Cd2Mg2Ca (I4/mmm), on the lattice of CaMg2Zn2 / DFT-PBEsol / lowest optical phonon at the zone centre (negative if imaginary): 76.73 cm⁻¹
Cu2LiKBr4 (I222) / DFT-HSE06 / lowest optical phonon at the zone centre (negative if imaginary): 32.18 cm⁻¹